DFT results

| compound | symmetry | case | theory | remark | result |
|---|---|---|---|---|---|
| SbBO3 | P-1 | two-dimensional (2D) nanosheet, N = 4 layers | PET-OMat-S+D3(BJ) (machine-learned potential) | - | energy of cleavage 0.41 J/m2 |
| BaTiO3 | C2/c | (001) surface, 8.9 Å film | HSE06 hybrid DFT | - | VBM depth below vacuum 6.50 eV |
| Pb3Cu2In2 | P2/m | - | r2SCAN meta-GGA | - | density of states N(E) averaged over approximately EF ± 0.4 eV 0.381 states/eV per atom |
| Bi2SnGa2 | I4/mmm | (101)-oriented surface, 11.2 Å thick layer | PBEsol+D3 | doubtful | density of states N(E) averaged over approximately EF ± 0.2 eV 0.500 states/eV per atom |
| Ga4Au2ReMn | C2/m | - | HSE06 hybrid DFT | - | theoretical E_gap 0.00 eV |
| NiTi2ZrSi4 | Pm | W incorporated on the Zr sublattice (W_Zr), substitution level 1/4 | r2SCAN meta-GGA | doubtful: the average over energy may be far from the value at the Fermi level itself, and can even change the other way | density of states N(E) averaged over approximately EF ± 0.4 eV 0.510 states/eV per atom |
| Fe8VHf3 | R3m | neutral vanadium-on-Hf antisite (next to 12 Fe and 4 Hf), vs. pure elements, 36 atoms/cell | DFT (PBEsol) | doubtful | formation energy E_f 1.03 eV |
| Ir5Rh4 | Immm | (001) surface, 11.4 Å film | HSE06 hybrid DFT | doubtful: it includes the strain energy of another functional's geometry | surface formation energy 3.23 J/m2 |
| ZnRuSc4 | P4/mmm | neutral Zn-on-Ru antisite (Zn_Ru), 24 atoms/cell | r2SCAN meta-GGA | - | theoretical E_LUMO − E_HOMO 0.000 eV |
| MoTaS2Se2 | - | N incorporated on the S sublattice (N_S) (next to 2 Mo and 1 Ta) in a sheet, substitution level 1/12 | r2SCAN meta-GGA | - | substitution energy E_sub 1.74 eV |
| Sc6FeZn5 | Immm | (001) surface, 20.6 Å film | vdW-DF3-opt2 | doubtful: it includes the strain energy of another functional's geometry | surface formation energy 1.45 J/m2 |
| AlCr2ScS6 | R3 | neutral Al-on-Cr antisite (Al_Cr) (site 2 of 2), 30 atoms/cell | PBEsol+DMFT | - | max. long-lived d moment (PM state) 3.108 μB; maximum instantaneous local moment of a d shell 3.319 μB |
| IrK2Br6 | Fm-3m | (111)-oriented surface, 17.6 Å thick layer | BEEF-vdW | doubtful: it includes the strain energy of another functional's geometry | surface formation energy 0.13 J/m2 |
| Ni2Pd3La | P6/mmm | - | SCAN+rVV10 | - | theoretical E_gap 0.00 eV |
| Ni2Co2GeSi3 | Fmm2 | (110)-oriented surface, 4.4 Å thick layer | HSE06 hybrid DFT | doubtful | work function Φ 4.75 eV |
| InPt2U2 | P42/mnm | (100)-oriented surface, 14.8 Å thick layer | GAM | doubtful: it includes the strain energy of another functional's geometry | surface formation energy 1.58 J/m2 |
| GaZnAg3Mg | P21/m | (100)-oriented surface, 7.4 Å thick layer | HSE06 hybrid DFT | - | theoretical E_gap 0.00 eV |
| Cu2Y2Mg | P4/mbm | (100)-oriented surface, 3.8 Å thick layer | r²SCAN+SOC | - | work function Φ 3.03 eV |
| IrSrBN | P4/nmm | (100)-oriented surface, 13.1 Å thick layer | HSE12 | doubtful: it includes the strain energy of another functional's geometry | surface formation energy 1.52 J/m2 |
| Ga4Se3S | P-6m2 | neutral Se vacancy (V_Se) (site 3 of 3), vs. pure elements, 48 atoms/cell | SevenNet-0+D3(BJ) (machine-learned potential) | - | formation energy E_f 2.23 eV |
| Al4GaInAs6 | Cm | neutral As vacancy (V_As) (site 1 of 6), vs. pure elements, 36 atoms/cell | r²SCAN+D3(BJ)-ATM | - | formation energy E_f 4.29 eV |
| Zn6S3Se2Te | C222 | neutral S vacancy (V_S) (site 1 of 2), vs. pure elements, 24 atoms/cell | SevenNet-l3i5+D3(BJ) (machine-learned potential) | - | formation energy E_f 3.89 eV |
| CuNi8 | I4/mmm | - | PET-OMat-S (machine-learned potential) | - | heat of formation 0.02 eV/atom |
| CrMoTa4 | P4/mmm | (110)-oriented surface, 4.5 Å thick layer | r2SCAN meta-GGA | doubtful | density of states N(E) averaged over approximately EF ± 0.2 eV 1.096 states/eV per atom |
| LiKSO4 | P63 | P incorporated on the O sublattice (P_O) (2-fold site), substitution level 1/24 | DFT (PBEsol) | - | substitution energy E_sub 5.91 eV |
| HgCdLi2Cs2Se4 | C222 | - | DFT (PBEsol) | doubtful | average ε∞ 5.962; zero-frequency electronic refractive index (directional average) 2.442 |
| Ga2In2P3As | - | (11-20)-oriented slab, thickness: approx. 10 Å, indexing: ordered cell | r2SCAN meta-GGA | - | theoretical smallest direct gap 1.601 eV |
| In3SbTe2 | Immm | (100)-oriented surface, 6.5 Å thick layer | DFT (PBEsol) | - | density of states N(E) averaged over approximately EF ± 0.2 eV 0.525 states/eV per atom |
| CdHg2STe2 | Imm2 | (100) surface, 4.5 Å film | HISS+SOC | - | VBM depth below vacuum 5.70 eV |
| double perovskite HoBa2SbO6 | - | - | SCAN+rVV10 | not the ground state | largest atomic spin magnetic moment 3.891 μB |
| Hf2TiN | Immm | (010) surface, 8.1 Å film | r²SCAN+SOC | - | density of states N(E) averaged over approximately EF ± 0.2 eV 0.680 states/eV per atom |
| CaAg4P2 | Cmmm | - | DFT (PBEsol) | - | density of states N(E) averaged over approximately EF ± 0.4 eV 0.251 states/eV per atom; Hill-averaged shear modulus GH 31.01 GPa; VRH Young's modulus 84.00 GPa; VRH Poisson's ratio 0.354 |